Calculated properties

Ti3Pd5/GaP(001) Schottky contact / r2SCAN meta-GGA / interface energy: 0.16 J/m²